Calculated properties

crystal & case & method & κL [W m⁻¹ K⁻¹] & κL (isotopically pure) [W m⁻¹ K⁻¹] & κph with boundary scattering for 100 nm grains [W m⁻¹ K⁻¹] & lattice thermal diffusivity (D_lat) [mm²/s] & CV per unit volume [MJ/(m³ K)] & anharmonic phonon line width in % of frequency (heat-capacity-weighted average) \\
\hline
monoclinic La2SiO5 & for T = 300 K & DFT-r2SCAN & 3.1 & 3.1 & 2.3 & 1.4 & 2.12 & 2.6 \\